* rhombohedral Pt3Te2 (R32, #155): PET-MAD-S 1.6 (machine-learned potential) single-crystal elastic constant C44 19.36 GPa, Poisson's ratio (Voigt–Reuss–Hill average) 0.376, isotropic aggregate VP 3.471 km/s, polycrystalline transverse sound velocity 1.545 km/s, θD^el 187.4 K
* rhombohedral GaInSc2O6 (R-3, #148): PBEsol single-crystal elastic constant C44 53.01 GPa, maximum phonon frequency at Γ (simulation cell) 615.3 cm^-1, mixing energy relative to ScInO3 and ScGaO3 in the R-3 structure 2.948 meV per atom, Poisson's ratio (Voigt–Reuss–Hill average) 0.301, isotropic aggregate VP 6.795 km/s, polycrystalline transverse sound velocity 3.625 km/s
* Sc2SbS (R3m): PET-OMAD-S (machine-learned potential) single-crystal elastic constant C44 66.51 GPa, Poisson's ratio (Voigt–Reuss–Hill average) 0.289, isotropic aggregate VP 5.262 km/s, polycrystalline transverse sound velocity 2.865 km/s, θD^el 348.4 K
* WPt5 (R32): PET-MAD-S 1.6 (machine-learned potential) single-crystal elastic constant C44 61.65 GPa, Poisson's ratio (Voigt–Reuss–Hill average) 0.365, isotropic aggregate VP 4.213 km/s, polycrystalline transverse sound velocity 1.941 km/s, θD^el 262.1 K
* FeNiZn2 (P4/mmm): PET-OMat-S (machine-learned potential) single-crystal elastic constant C44 93.10 GPa, Poisson's ratio (Voigt–Reuss–Hill average) 0.301, isotropic aggregate VP 5.107 km/s, polycrystalline transverse sound velocity 2.726 km/s, θD^el 392.1 K
* tetragonal CoCaF4 (I4_1/a, #88): MACE-MPA-0 (machine-learned potential) (remark: doubtful: the cell is unstable against strain in DFT) single-crystal elastic constant C44 23.30 GPa, Poisson's ratio (Voigt–Reuss–Hill average) 0.339, isotropic aggregate VP 5.443 km/s, polycrystalline transverse sound velocity 2.686 km/s, θD^el 378.4 K
* tetragonal Pd8Mo (I4/mmm, #139): MEAM (force field) single-crystal elastic constant C44 80.81 GPa, Poisson's ratio (Voigt–Reuss–Hill average) 0.378, isotropic aggregate VP 4.895 km/s, polycrystalline transverse sound velocity 2.170 km/s, θD^el 297.4 K
* hexagonal Ga6Cu3La2 (P-62m, #189): PET-OMat-S (machine-learned potential) single-crystal elastic constant C44 32.29 GPa, Poisson's ratio (Voigt–Reuss–Hill average) 0.301, isotropic aggregate VP 4.089 km/s, polycrystalline transverse sound velocity 2.181 km/s, θD^el 270.3 K
* trigonal Ni2SnS3 (P-3m1, #164): SevenNet-l3i5 (machine-learned potential) single-crystal elastic constant C44 18.80 GPa, maximum phonon frequency at Γ (simulation cell) 318.5 cm^-1, Poisson's ratio (Voigt–Reuss–Hill average) 0.378, isotropic aggregate VP 3.876 km/s, polycrystalline transverse sound velocity 1.717 km/s, θD^el 220.1 K
* tetragonal In2TaTi3 (P4/mmm, #123): PET-OMat-S (machine-learned potential) single-crystal elastic constant C44 82.91 GPa, Poisson's ratio (Voigt–Reuss–Hill average) 0.311, isotropic aggregate VP 4.470 km/s, polycrystalline transverse sound velocity 2.340 km/s, θD^el 292.9 K
* tetragonal ZnTl2MgF6 (P4/mmm, #123): PET-MAD-S 1.6 (machine-learned potential) single-crystal elastic constant C44 39.15 GPa, Poisson's ratio (Voigt–Reuss–Hill average) 0.297
* Cs4RuO4 (I4/m): PBEsol (remark: not the ground state) single-crystal elastic constant C44 4.79 GPa, maximum site-projected spin moment 1.048 μB, Poisson's ratio (Voigt–Reuss–Hill average) 0.329, isotropic aggregate VP 2.572 km/s, polycrystalline transverse sound velocity 1.300 km/s, θD^el 150.9 K
* tetragonal Mn3Nb2Ta (P4/mmm, #123): PET-OMat-S (machine-learned potential) single-crystal elastic constant C44 71.89 GPa, Poisson's ratio (Voigt–Reuss–Hill average) 0.309, isotropic aggregate VP 5.786 km/s, polycrystalline transverse sound velocity 3.042 km/s, θD^el 415.9 K
* tetragonal InPd2Th2 (P4/mbm, #127): PET-MAD-S 1.6 (machine-learned potential) single-crystal elastic constant C44 37.07 GPa, Poisson's ratio (Voigt–Reuss–Hill average) 0.364, isotropic aggregate VP 3.671 km/s, polycrystalline transverse sound velocity 1.698 km/s, θD^el 197.5 K
* trigonal Cu3NiCo6 (P3m1, #156): MACE-MPA-0 (machine-learned potential) single-crystal elastic constant C44 55.36 GPa, Poisson's ratio (Voigt–Reuss–Hill average) 0.314
* rhombohedral Ga3In2PSb4 (R3m, #160): PET-OMat-S (machine-learned potential) single-crystal elastic constant C44 20.36 GPa, Poisson's ratio (Voigt–Reuss–Hill average) 0.275, Vickers hardness predicted by an empirical model 3.400 GPa, isotropic aggregate VP 3.744 km/s, polycrystalline transverse sound velocity 2.087 km/s, θD^el 220.9 K
* tetragonal Co3ZrSc2 (P4/mmm, #123): SevenNet-0 (machine-learned potential) single-crystal elastic constant C44 29.97 GPa, Poisson's ratio (Voigt–Reuss–Hill average) 0.403, isotropic aggregate VP 5.225 km/s, polycrystalline transverse sound velocity 2.106 km/s, θD^el 284.2 K
* VPd2Ag (P4/mmm): MACE-MPA-0 (machine-learned potential) single-crystal elastic constant C44 55.00 GPa, Poisson's ratio (Voigt–Reuss–Hill average) 0.337, isotropic aggregate VP 4.377 km/s, polycrystalline transverse sound velocity 2.171 km/s, θD^el 290.6 K
* rhombohedral Au3Na2KP2 (R-3m, #166): SG4 single-crystal elastic constant C44 17.16 GPa, Poisson's ratio (Voigt–Reuss–Hill average) 0.316, isotropic aggregate VP 2.884 km/s, polycrystalline transverse sound velocity 1.496 km/s, θD^el 176.2 K
* tetragonal InNiRh2B (P4/mmm, #123): HSE03 single-crystal elastic constant C44 70.22 GPa, Poisson's ratio (Voigt–Reuss–Hill average) 0.302, isotropic aggregate VP 5.771 km/s, polycrystalline transverse sound velocity 3.074 km/s, θD^el 434.5 K
* NbRuCu (I4mm): SevenNet-l3i5 (machine-learned potential) single-crystal elastic constant C44 87.18 GPa, Poisson's ratio (Voigt–Reuss–Hill average) 0.365
* tetragonal Al4Fe5W (P4/mmm, #123): PET-OMat-S (machine-learned potential) single-crystal elastic constant C44 121.6 GPa, Poisson's ratio (Voigt–Reuss–Hill average) 0.279, isotropic aggregate VP 6.258 km/s, polycrystalline transverse sound velocity 3.465 km/s, θD^el 499.5 K
* hexagonal VGe2 (P6_222, #180): PET-OMat-S (machine-learned potential) single-crystal elastic constant C44 91.71 GPa, Poisson's ratio (Voigt–Reuss–Hill average) 0.218, isotropic aggregate VP 5.869 km/s, polycrystalline transverse sound velocity 3.524 km/s, θD^el 472.0 K
* tetragonal NiCrSrP2 (I-4m2, #119): MACE-MPA-0 (machine-learned potential) single-crystal elastic constant C44 20.90 GPa, Poisson's ratio (Voigt–Reuss–Hill average) 0.285, isotropic aggregate VP 4.387 km/s, polycrystalline transverse sound velocity 2.406 km/s, θD^el 306.2 K